DFT results

LDA run on TlPb (R-3m), (11-20) surface, 6.9 Å film finished: nearest-neighbor distance averaged over all atoms = 3.191 Å, extent of the slab's atomic coordinates along the surface normal = 4.736 Å, smallest interatomic separation = 3.142 Å
r2SCAN run on (11-20) Ge5C surface (P3m1), 5.7 Å film finished: nearest-neighbor distance averaged over all atoms = 2.200 Å, extent of the slab's atomic coordinates along the surface normal = 4.842 Å, smallest interatomic separation = 1.540 Å
PBE run on (001) MnFeO2 surface (I4_1/amd), 6.7 Å film finished: nearest-neighbor distance averaged over all atoms = 2.153 Å, extent of the slab's atomic coordinates along the surface normal = 4.562 Å, smallest interatomic separation = 2.126 Å
PBE run on (100) Ga2PAs surface (Pmn2_1), 5.9 Å film finished: nearest-neighbor distance averaged over all atoms = 2.385 Å, extent of the slab's atomic coordinates along the surface normal = 4.505 Å, smallest interatomic separation = 2.329 Å
PBE run on (11-20) Nb2C surface (P-3m1), 4.7 Å film finished: nearest-neighbor distance averaged over all atoms = 2.098 Å, extent of the slab's atomic coordinates along the surface normal = 2.975 Å, smallest interatomic separation = 2.066 Å
PBEsol run on (010) TiMoCo surface (Ima2), 5.8 Å film finished: nearest-neighbor distance averaged over all atoms = 2.400 Å, extent of the slab's atomic coordinates along the surface normal = 4.451 Å, smallest interatomic separation = 2.315 Å
PBE run on (110) zinc-blende CdS surface (F-43m), 6.3 Å film finished: nearest-neighbor distance averaged over all atoms = 2.502 Å, extent of the slab's atomic coordinates along the surface normal = 4.437 Å, smallest interatomic separation = 2.476 Å
PBE run on (100) Si3C2Ge surface (I-4m2), 9.8 Å film finished: nearest-neighbor distance averaged over all atoms = 1.965 Å, extent of the slab's atomic coordinates along the surface normal = 9.602 Å, smallest interatomic separation = 1.816 Å
PBEsol run on Sn3GeTe4Se4, two-dimensional crystal finished: nearest-neighbor distance averaged over all atoms = 2.734 Å, distance between the outermost atomic planes = 3.464 Å, unit cell dimension a = 7.688 Å, mean separation ⟨d⟩ between tellurium and its 3 closest neighbors = 2.892 Å
PBEsol run on (100) SnSb surface (Pmna), 9.0 Å film finished: nearest-neighbor distance averaged over all atoms = 2.988 Å, extent of the slab's atomic coordinates along the surface normal = 5.943 Å, smallest interatomic separation = 2.981 Å
PBEsol run on (11-20) TaNbC2 surface (P-6m2), 9.2 Å film finished: nearest-neighbor distance averaged over all atoms = 2.083 Å, extent of the slab's atomic coordinates along the surface normal = 7.904 Å, smallest interatomic separation = 2.020 Å
PBEsol run on (100) Mg2SnSiN4 surface (I-4), 9.4 Å film finished: nearest-neighbor distance averaged over all atoms = 1.865 Å, extent of the slab's atomic coordinates along the surface normal = 8.608 Å, smallest interatomic separation = 1.728 Å
PBEsol run on (001) V3Si4As2 surface (C222), 6.4 Å film finished: nearest-neighbor distance averaged over all atoms = 2.444 Å, extent of the slab's atomic coordinates along the surface normal = 4.565 Å, smallest interatomic separation = 2.409 Å
PBE run on Cr2ICl5, two-dimensional crystal finished: nearest-neighbor distance averaged over all atoms = 2.403 Å, distance between the outermost atomic planes = 3.047 Å, unit cell dimension a = 6.114 Å, unit-cell parameter b = 10.94 Å, mean separation ⟨d⟩ between chlorine and its 2 closest neighbors = 2.368 Å, mean separation ⟨d⟩ between iodine and its 2 closest neighbors = 2.701 Å
PBE run on lautite (CuAsS) (Pnma), (010) surface, 7.7 Å film finished: nearest-neighbor distance averaged over all atoms = 2.256 Å, extent of the slab's atomic coordinates along the surface normal = 6.016 Å, smallest interatomic separation = 2.225 Å
PBEsol run on LiC (Immm), (010) surface, 16.9 Å film finished: nearest-neighbor distance averaged over all atoms = 1.720 Å, extent of the slab's atomic coordinates along the surface normal = 15.54 Å, smallest interatomic separation = 1.257 Å